Computed values

Ni3 Pd2 [I4/mmm, tetragonal], neutral antisite Pd on the Ni sublattice (next to 4 Ni and 8 Pd), 25-atom cell, Pd-rich by PET-OMat-S (machine-learned potential) -> formation energy 0.08 eV
Li3LaCSe [Cm], As substituting for Se, 1 in 4 by PET-OMat-S (machine-learned potential) -> substitution energy 1.65 eV
Ge2 In1 Sb1 Te5 [P3m1, trigonal] by r²SCAN -> density of states within about 0.4 eV of the Fermi level 0.271 states/eV per atom
As2 Fe2 K1 [I4/mmm, tetragonal] by PBEsol -> net magnetic moment 0.30 μB per atom
Mo1 Si8 Ti2 V1 [C222, orthorhombic] by PET-OMat-S (machine-learned potential) -> shear modulus (Hill average) 123.7 GPa, Young's modulus (Hill average) 297.3 GPa, highest zone-centre vibration of the computed cell 452.0 cm⁻¹, energy of mixing from TiMoSi4 and TiVSi4 in the F222 structure -2.123 meV/atom, Poisson's ratio (Hill average) 0.202, longitudinal speed of sound in a polycrystal 8.357 km/s
GeTiO3 [R-3], sheet, 1 layer by LDA -> cleavage energy 0.21 J/m²
Ir1 Mn3 [P6₃/mmc, hexagonal], neutral antisite Ir on the Mn sublattice, 24-atom cell, Ir-rich by PET-OMat-S (machine-learned potential) -> formation energy -0.11 eV
lanthanum yttrium oxide [P3m1, trigonal], (112̄0) facet, 7.6 Å film by PBE (remark: doubtful: it includes the strain energy of another functional's geometry) -> surface energy 1.04 J/m²